{"compound": "β-Si3N4", "space_group": "#176", "system": "relaxation time approximation (RTA), T = 300 K", "method": "r²SCAN + Boltzmann transport (3- and 4-phonon and isotope scattering)", "remark": "this method makes the pure crystal's conductivity far too high", "phonon mean free path (below which 10% of the heat is carried) [nm]": 43, "phonon mean free path (below which 50% of the heat is carried) [nm]": 260, "phonon mean free path (below which 90% of the heat is carried) [nm]": 1800}
{"compound": "ZnO", "system": "relaxation time approximation (RTA), T = 300 K", "method": "r²SCAN + Boltzmann transport (3- and 4-phonon and isotope scattering)", "phonon mean free path (below which 10% of the heat is carried) [nm]": 16, "phonon mean free path (below which 50% of the heat is carried) [nm]": 110, "phonon mean free path (below which 90% of the heat is carried) [nm]": 1900}
{"compound": "BN", "space_group": "F-43m", "system": "300 K, relaxation-time approximation", "method": "PBEsol (partly with r²SCAN force constants) + Boltzmann transport (3- and 4-phonon and isotope scattering)", "phonon mean free path (below which 10% of the heat is carried) [nm]": 77, "phonon mean free path (below which 50% of the heat is carried) [nm]": 310, "phonon mean free path (below which 90% of the heat is carried) [nm]": 4900}
{"compound": "ZnSe", "system": "relaxation time approximation (RTA), T = 300 K", "method": "r²SCAN + Boltzmann transport (3- and 4-phonon and isotope scattering)", "phonon mean free path (below which 10% of the heat is carried) [nm]": 14, "phonon mean free path (below which 50% of the heat is carried) [nm]": 110, "phonon mean free path (below which 90% of the heat is carried) [nm]": 1400}
{"compound": "monoclinic ZrO2", "system": "relaxation time approximation (RTA), T = 300 K", "method": "r²SCAN + Boltzmann transport (3- and 4-phonon and isotope scattering)", "remark": "the host's anharmonic force constants fit less well than usual", "phonon mean free path (below which 10% of the heat is carried) [nm]": 2.5, "phonon mean free path (below which 50% of the heat is carried) [nm]": 27, "phonon mean free path (below which 90% of the heat is carried) [nm]": 240}
{"compound": "C", "space_group": "Fd-3m", "system": "300 K, relaxation-time approximation", "method": "HSE06 (partly with r²SCAN force constants) + Boltzmann transport (3- and 4-phonon and isotope scattering)", "phonon mean free path (below which 10% of the heat is carried) [nm]": 260, "phonon mean free path (below which 50% of the heat is carried) [nm]": 620, "phonon mean free path (below which 90% of the heat is carried) [nm]": 16000}
{"compound": "InN", "system": "relaxation time approximation (RTA), T = 300 K", "method": "r²SCAN + Boltzmann transport (3- and 4-phonon and isotope scattering)", "phonon mean free path (below which 10% of the heat is carried) [nm]": 54, "phonon mean free path (below which 50% of the heat is carried) [nm]": 280, "phonon mean free path (below which 90% of the heat is carried) [nm]": 3500}
{"compound": "GaAs", "system": "relaxation time approximation (RTA), T = 300 K", "method": "HSE06 (partly with r²SCAN force constants) + Boltzmann transport (3- and 4-phonon and isotope scattering)", "phonon mean free path (below which 10% of the heat is carried) [nm]": 26, "phonon mean free path (below which 50% of the heat is carried) [nm]": 210, "phonon mean free path (below which 90% of the heat is carried) [nm]": 2000}
{"compound": "CdTe", "system": "relaxation time approximation (RTA), T = 300 K", "method": "PBEsol (partly with r²SCAN force constants) + Boltzmann transport (3- and 4-phonon and isotope scattering)", "phonon mean free path (below which 10% of the heat is carried) [nm]": 8.1, "phonon mean free path (below which 50% of the heat is carried) [nm]": 180, "phonon mean free path (below which 90% of the heat is carried) [nm]": 1500}
{"compound": "MgO", "system": "relaxation time approximation (RTA), T = 300 K", "method": "PBEsol (partly with r²SCAN force constants) + Boltzmann transport (3- and 4-phonon and isotope scattering)", "phonon mean free path (below which 10% of the heat is carried) [nm]": 6.8, "phonon mean free path (below which 50% of the heat is carried) [nm]": 37, "phonon mean free path (below which 90% of the heat is carried) [nm]": 2300}
{"compound": "bixbyite In2O3", "space_group": "#206", "system": "relaxation time approximation (RTA), T = 300 K", "method": "PBEsol (partly with r²SCAN force constants) + Boltzmann transport (3- and 4-phonon and isotope scattering)", "phonon mean free path (below which 10% of the heat is carried) [nm]": 7.9, "phonon mean free path (below which 50% of the heat is carried) [nm]": 130, "phonon mean free path (below which 90% of the heat is carried) [nm]": 600}